crystal, symmetry, measured, functional, result
ilmenite NaBiO3, R-3, -, "r2SCAN+U, quasi-harmonic to first order", "mean linear thermal expansivity α (r2SCAN+U, T = 300 K) 16.1 ppm/K; average Grüneisen parameter at room temperature (r2SCAN+U) 1.17; r2SCAN+U thermal pressure coefficient at room temperature 2.74 MPa/K; axial thermal expansivity αa at room temperature using r2SCAN with a Hubbard U correction 9.2 ppm/K; axial thermal expansivity αb (r²SCAN+U, T = 300 K) 9.2 ppm/K; c-axis thermal expansion coefficient at room temperature (r2SCAN+U) 29.9 ppm/K"
tetragonal CrGeO4, I41md, -, "r2SCAN+U, quasi-harmonic to first order", "mean linear thermal expansivity α (r2SCAN+U, T = 300 K) 5.8 ppm/K; r2SCAN+U mean CLTE, 300 K to 1000 K 7.7 ppm/K; average Grüneisen parameter at room temperature (r2SCAN+U) 1.367; r2SCAN+U thermal pressure coefficient at room temperature 4.21 MPa/K"
spinel Ni2GeO4, -, -, "r2SCAN+U, quasi-harmonic to first order", "mean linear thermal expansivity α (r2SCAN+U, T = 300 K) 6.0 ppm/K; r2SCAN+U mean CLTE, 300 K to 1000 K 7.5 ppm/K; average Grüneisen parameter at room temperature (r2SCAN+U) 1.18; r2SCAN+U thermal pressure coefficient at room temperature 3.63 MPa/K"
hexagonal FeInO3, P63/mmc, -, "r2SCAN+U, quasi-harmonic to first order", "mean linear thermal expansivity α (r2SCAN+U, T = 300 K) 5.8 ppm/K; r2SCAN+U mean CLTE, 300 K to 1000 K 7.2 ppm/K; average Grüneisen parameter at room temperature (r2SCAN+U) 1.17; r2SCAN+U thermal pressure coefficient at room temperature 3.20 MPa/K; axial thermal expansivity αa at room temperature using r2SCAN with a Hubbard U correction 6.4 ppm/K; axial thermal expansivity αb (r²SCAN+U, T = 300 K) 6.4 ppm/K"
triclinic CaV3O8, P-1, -, "r2SCAN+U, quasi-harmonic to first order", "mean linear thermal expansivity α (r2SCAN+U, T = 300 K) 6.2 ppm/K; r2SCAN+U mean CLTE, 300 K to 1000 K 7.4 ppm/K; average Grüneisen parameter at room temperature (r2SCAN+U) 0.568; r2SCAN+U thermal pressure coefficient at room temperature 1.36 MPa/K"
La2NiO4, P42/ncm, "La2NiO4 (phase not stated): linear thermal expansion coefficient = 13 10⁻⁶/K (293 to 1273 K, mean value)", "r2SCAN+U, quasi-harmonic to first order", "mean linear thermal expansivity α (r2SCAN+U, T = 300 K) 9.2 ppm/K; r2SCAN+U mean CLTE, 300 K to 1000 K 10.32 ppm/K; average Grüneisen parameter at room temperature (r2SCAN+U) 1.42; r2SCAN+U thermal pressure coefficient at room temperature 3.62 MPa/K"
monoclinic Cu(IO3)2, P21, -, "r2SCAN+U, quasi-harmonic to first order", "mean linear thermal expansivity α (r2SCAN+U, T = 300 K) 23.6 ppm/K; average Grüneisen parameter at room temperature (r2SCAN+U) 0.95; r2SCAN+U thermal pressure coefficient at room temperature 2.07 MPa/K"
trigonal NiAsO3, P-31m, -, "r2SCAN+U, quasi-harmonic to first order", "mean linear thermal expansivity α (r2SCAN+U, T = 300 K) 6.4 ppm/K; r2SCAN+U mean CLTE, 300 K to 1000 K 7.8 ppm/K; average Grüneisen parameter at room temperature (r2SCAN+U) 0.77; r2SCAN+U thermal pressure coefficient at room temperature 1.88 MPa/K"